orthorhombic W2TeMoO12 [Pmmm, orthorhombic] / PBE (remark: doubtful: the gap is so narrow that the bands may be inverted) / electron effective mass: 0.22 m0
monoclinic Pd3Ni [C2/c, monoclinic], (001)-oriented surface, film thickness 4.4 Å / PBEsol / magnetic moment per atom: 0.49 Bohr magnetons per atom
orthorhombic Si3C [Fmm2, orthorhombic] / GFN1-xTB (tight binding) (remark: doubtful: it relaxed to a cell whose proportions differ from the given one's by over 8%) / V/N: 16.7 Å³ per atom
Pb6S5Se [P-3m1], (10-10) surface, 3.6 Å film / MACE-MPA-0 (machine-learned potential) / surface energy σ: 0.34 J/m²
monoclinic W4SeTe7 [Pm, monoclinic], neutral vacant tungsten site (site 1 of 4), supercell size: 24 atoms, reference: pure elements / optB88-vdW (remark: doubtful: it includes the strain energy of another functional's geometry) / E_form: 2.39 eV
Li2SrGeS4 [I-42m], Bi substituting for Ge, under +0.8% of biaxial strain in the (001) plane, 1 in 4 / TPSS / computed largest gap near EF: 1.256 eV / computed occupied-unoccupied gap: 0.000 eV; vs experiment: undoped Li2SrGeS4 (tetragonal, I-42m): band gap 3.75 eV
Cu2CoSnS4 [I-42m], Cr substituting for Co, 1 in 4 / r²SCAN+rVV10 / total spin moment per cell: 1 Bohr magnetons / highest spin magnetic moment among all atomic sites: 3.284 Bohr magnetons
diamond-cubic Ge [Fd-3m] / PBE (remark: doubtful) / highest Γ-point phonon frequency of the simulation cell: 252.8 1/cm
Sn3PbC2Ge2 [R3m] / PET-MAD-S 1.6 (machine-learned potential) / C44: 7.20 GPa / highest Γ-point phonon frequency of the simulation cell: 607.9 1/cm
alpha-cristobalite GeO2 [P4_12_12, tetragonal], (001)-oriented surface, film thickness 18.0 Å / WC / computed band gap: 2.24 eV; vs experiment: bulk GeO2 (rutile, P42/mnm): optical gap 5.35 eV (direct-allowed transition)
rhombohedral MgZnO2 [R-3m, rhombohedral], silver incorporated on the magnesium sublattice, substitution level 1/7 / PBEsol / unit-cell parameter a: 3.033 Å / c-axis length: 14.73 Å / average distance from the dopant site to its 6 nearest neighbors: 2.270 Å / change in cell volume per atom: 2.500 %
zinc-blende GaP, neutral native gallium interstitial, P-rich environment, 32 atoms per supercell / LDA / E_form: 4.37 eV
trigonal MgCdZn2O4 [P3m1, trigonal], (11-20)-oriented surface, film thickness 5.0 Å / PBEsol / EA: 4.23 eV
face-centered cubic Ag, (111)-oriented surface, film thickness 12.0 Å / LDA / density of states within about 0.2 eV of the Fermi energy: 0.260 states/eV per atom
Sr2TiTaO6 [P4/mmm], neutral H interstitial, 30-atom cell / r2SCAN / maximum host-atom displacement: 0.227 Å
trigonal InGa3Se4 [P3m1, trigonal], bismuth incorporated on the selenium sublattice (site 3 of 4), substitution level 1/16 / r²SCAN+D3(BJ) (remark: doubtful: it includes the strain energy of another functional's geometry) / substitution energy E_sub: 2.34 eV
monoclinic SnSiO4 [P2_1, monoclinic], phosphorus incorporated on the oxygen sublattice (site 1 of 4), substitution level 1/16 / r2SCAN / total spin moment per cell: 1 Bohr magnetons / highest spin magnetic moment among all atomic sites: 0.398 Bohr magnetons
InAlS3 [Cm], sheet, 3 layers / MACE-MPA-0+D3(BJ) (machine-learned potential) / cleavage energy Ecl: 0.32 J/m²
orthorhombic InAl3As2Sb2 [Pmm2, orthorhombic] / PBE / polycrystalline shear wave velocity: 2.636 km s⁻¹ / Debye temperature from elastic wave velocities: 286.7 K
triclinic AlCu [P-1, triclinic], neutral vacant aluminum site (next to 6 Al and 6 Cu), calculated in a cell of 30 atoms / PBEsol / density of states within about 0.4 eV of the Fermi energy: 0.236 states/eV per atom
monoclinic CsInSe3 [P2_1/c, monoclinic], (100)-oriented surface, film thickness 8.0 Å / PBEsol / average nearest-neighbour interatomic distance: 2.716 Å / slab thickness between the outermost nuclei: 6.577 Å / shortest interatomic distance: 2.414 Å
orthorhombic Mg3Se2S [Cmc2_1, orthorhombic], (010)-oriented surface, film thickness 3.6 Å / HSE06@PBE / EA: 2.69 eV
orthorhombic FeCoNi2 [Pmm2, orthorhombic] / PBE (remark: without LO-TO splitting) / ω_max(Γ): 277 1/cm
hexagonal Al2CO [P-6m2, hexagonal], (11-20)-oriented surface, film thickness 6.9 Å / r2SCAN / EA: 2.66 eV